Calculated properties

PBE+D2 run on Ge₂CO₂ (#119), free-standing 2D crystal, 5-layer slab finished: ionization potential = 7.50 eV
DFT-LDA run on Sn2SeTe (R-3m), (11-20) surface, 4.4 Å film finished: ionization potential = 5.09 eV
WC run on SnBi₂Te₄, free-standing 2D crystal finished: ionization potential = 5.09 eV
DFT (PBEsol) run on SiC, free-standing 2D crystal finished: ionization potential = 5.12 eV
PBE0@PBE run on InGa₂AlP₄ (#8), (010) facet, 5.9 Å thick film finished: ionization potential = 6.23 eV
DFT (PBE) run on TiSiO4 (Cmmm), (010) surface, 9.5 Å film finished: ionization potential = 7.35 eV
DFT (PBE) run on Cs₂NiF₆ (#225), (110) facet, 12.5 Å thick film finished: ionization potential = 7.17 eV
HSE06@PBE run on MgTaNbO₆ (#113), (100) facet, 4.7 Å thick film finished: ionization potential = 9.18 eV
PBE+D3 run on GaAlN₂, (100) surface slab, ~10 Å thick ({11-20} of the parent hexagonal lattice), outermost Al replaced by Sb finished: ionization potential = 5.13 eV
r²SCAN+D3(BJ) run on wurtzite GaN, (10-10) facet, 11.2 Å thick film finished: ionization potential = 5.91 eV [measured: GaN (P63mc): ionisation energy = 7.5 eV (p-type; sum of electron affinity and band gap)]
HSE06 hybrid DFT run on BiSbSe₂Te (#160), free-standing 2D crystal, 1 monolayer (remark: doubtful) finished: ionization potential = 5.92 eV
HSE06@PBE run on zinc blende SiGe (#216), (110) facet, H-capped slab of thickness 11.8 Å finished: ionization potential = 4.81 eV
DFT (PBEsol) run on SnSiO₄ (#65), (010) facet, 12.9 Å thick film finished: ionization potential = 7.31 eV
HSE03 run on TiSiC₂ (#156), (11-20) facet, 6.5 Å thick film finished: ionization potential = 4.46 eV
HSE03 run on InGaAlP₃ (#156), (11-20) facet, 5.9 Å thick film finished: ionization potential = 5.78 eV
DFT (PBE) run on LiNO2 (Imm2), (010) surface, 12.9 Å film finished: ionization potential = 7.05 eV
HSE06@PBE run on rock salt ZnO, (001) facet, 17.1 Å thick film finished: ionization potential = 6.54 eV [measured: ZnO (P63mc): ionisation energy = 7.82 eV (photoemission threshold)]
DFT (PBE) run on ScAlN2 (P3m1), (11-20) surface, 6.7 Å film finished: ionization potential = 4.36 eV
DFT (PBEsol) run on SnGe (F-43m), (110) surface, 10.8 Å film, hydrogen-capped finished: ionization potential = 4.40 eV
WC run on Nb₂AsP (#44), (010) facet, 3.4 Å thick film finished: ionization potential = 5.00 eV
HSE06 hybrid DFT run on InGaO₂, free-standing 2D crystal (remark: doubtful) finished: ionization potential = 7.97 eV
HSEsol run on TiGeO₄ (#65), (010) facet, 6.5 Å thick film finished: ionization potential = 9.06 eV
DFT (PBEsol) run on Pb2Be2MgS5 (C2/m), (100) surface, 19.3 Å film finished: ionization potential = 5.39 eV
LAK run on InGaAs₂ (#31), (100) facet, 4.2 Å thick film finished: ionization potential = 5.39 eV
DFT (PBE) run on Pb₆S₃SeTe₂ (#12), (100) facet, 13.2 Å thick film finished: ionization potential = 4.68 eV
WC run on BaLa₂HfO₆ (#14), (001) facet, 8.7 Å thick film finished: ionization potential = 3.80 eV
r²SCAN+D3(BJ) run on InGaSSe (P63mc), sheet, 4 layers (remark: doubtful) finished: ionization potential = 5.74 eV
optB86b-vdW run on Mo₃Se₅Te (#8), free-standing 2D crystal, 1 monolayer (remark: doubtful) finished: ionization potential = 5.27 eV
PBE+D3(BJ) run on In₂GaN₃ (#156), (11-20) facet, 3.4 Å thick film finished: ionization potential = 5.49 eV
DFT (PBE) run on WMoO₆ (#26), free-standing 2D crystal, 1 monolayer (remark: doubtful) finished: ionization potential = 8.81 eV
PBE+D3(BJ) run on BiSb₃Se₃Te₃ (#8), free-standing 2D crystal, 2-layer slab (remark: doubtful) finished: ionization potential = 5.24 eV
DFT (PBEsol) run on GaS, As substituting for S in a sheet, substituted fraction x = 1/18 finished: ionization potential = 5.90 eV